First-principles data

With r²SCAN, we obtain for an O atom (bonded to 2 In, 1 Ga and 1 Zn; 3.39 Å from the defect) at interstitial H (charge +1; as a hydroxyl; nearest metals In at 2.5 Å, In at 2.7 Å, In at 2.7 Å, Ga at 2.7 Å and Ga at 2.8 Å) in a-InGaZnO4 (remark: such values missed their lab check; a learned potential made the glass) a ¹⁷O quadrupolar coupling constant C_Q of 1.62 MHz and an electric field gradient asymmetry parameter of 0.82.